Simulation summary

According to r²SCAN+rVV10, ZnMe2 adsorbed on hydroxylated monoclinic ZrO2(-111), with 4.5 bridging OH per nm² (coverage 0.75 per nm², intact) (remark: a bond of the surface opens) has a shortest bond from adsorbate C to surface Zr of 2.67 Å, a shortest bond from adsorbate Zn to surface O of 2.08 Å and a largest change in Zn-C bond length on adsorption of 0.132 Å.